MgFeF6 (C2, No. 5) by r2SCAN+U → relative volume change on filling with lithium 2.9 %, average Li intercalation voltage 6.67 V, avg. E_bind of interstitial Li 6.67 eV per atom, inserted Li per f.u. 1, energy above the convex hull of competing phases when fully loaded with lithium 13 meV per atom
Ag2CrF6 (C2/m, No. 12) by r2SCAN+U → relative volume change on filling with lithium 1.9 %, average Li intercalation voltage 4.72 V, avg. E_bind of interstitial Li 4.72 eV per atom, inserted Li per f.u. 1, energy above the convex hull of competing phases when fully loaded with lithium 48 meV per atom
zircon-type TmCrO4 by r2SCAN+U (remark: 4f levels left out) → relative volume change on filling with lithium 3.3 %, average Li intercalation voltage 2.47 V, avg. E_bind of interstitial Li 2.47 eV per atom, inserted Li per f.u. 0.5, energy above the convex hull of competing phases when fully loaded with lithium 83 meV per atom
LuYCr2O8 (I-4m2, No. 119) by r2SCAN+U → relative volume change on filling with lithium 5.9 %, average Li intercalation voltage 2.74 V, avg. E_bind of interstitial Li 2.74 eV per atom, inserted Li per f.u. 2, energy above the convex hull of competing phases when fully loaded with lithium 99 meV per atom
Li2NiMn2TiO8 (C2/m) by r2SCAN+U → swelling on filling with Li 3.9 %, mean voltage on filling with Li 2.69 V, mean binding energy of Li in the voids 2.69 eV per atom, energy above rivals once filled with Li 29 meV per atom, mean voltage of filling it with Li 2.69 V
DyCrO4 (I41/amd) by r2SCAN+U (remark: 4f levels left out) → relative volume change on filling with lithium 6.4 %, average Li intercalation voltage 2.48 V, avg. E_bind of interstitial Li 2.48 eV per atom, inserted Li per f.u. 1, energy above the convex hull of competing phases when fully loaded with lithium 114 meV per atom
FeV2O6 (C2/c, No. 15) by r2SCAN+U → relative volume change on filling with lithium -2.7 %, average Li intercalation voltage 2.75 V, avg. E_bind of interstitial Li 2.75 eV per atom, inserted Li per f.u. 1, energy above the convex hull of competing phases when fully loaded with lithium 48 meV per atom
FeCrVO7 (P-1, No. 2) by r2SCAN+U → relative volume change on filling with lithium -1.2 %, average Li intercalation voltage 3.29 V, avg. E_bind of interstitial Li 3.29 eV per atom, inserted Li per f.u. 1, energy above the convex hull of competing phases when fully loaded with lithium 64 meV per atom